Computed values

WVS2Te2 in P3m1 ((0001) plane strained biaxially by +3%) was studied in r2SCAN+rVV10, where its DOS at the Fermi level equals 0.170 states/eV per atom, its spin polarization P close to the Fermi level equals 73.34 % and its maximum spin magnetic moment on a single atom equals 1.054 μ_B.
Within PBE, Fe2CoNi in P4/mmm is found to have a DOS at the Fermi level of 1.048 states/eV per atom, a mean Fermi velocity ⟨vF⟩ of 3.183 10⁵ m/s and a maximum spin magnetic moment on a single atom of 2.683 μ_B.
Within PBE, TaGe in P63/mmc (remark: doubtful) is found to have a DOS at the Fermi level of 0.890 states/eV per atom and a mean Fermi velocity ⟨vF⟩ of 3.696 10⁵ m/s.
Within r2SCAN, Gd3CeO4 in Amm2 (5 GPa) is found to have a DOS at the Fermi level of 0.414 states/eV per atom, a spin polarization P close to the Fermi level of 61.53 % and a maximum spin magnetic moment on a single atom of 7.010 μ_B.
Within r2SCAN, Pd2HgAg in C2/m (+2% biaxial strain in the (010) plane) is found to have a DOS at the Fermi level of 0.424 states/eV per atom, a mean Fermi velocity ⟨vF⟩ of 6.896 10⁵ m/s, a strain energy per atom of 7.548 meV per atom and a mean in-plane stress (negative in compression) of 3.578 GPa.
Co2ZrSi2 in I4/mmm (+3% biaxial strain in the (001) plane) was studied in LDA, where its DOS at the Fermi level equals 0.730 states/eV per atom.
Within r2SCAN, CsCu4Se3 in P4/mmm (using the CsAu4Se3 cell parameters) is found to have a DOS at the Fermi level of 0.466 states/eV per atom.
manganese metal in Fm-3m (initial structure: fcc) was studied in PBE, where its DOS at the Fermi level equals 1.535 states/eV per atom and its mean Fermi velocity ⟨vF⟩ equals 3.970 10⁵ m/s.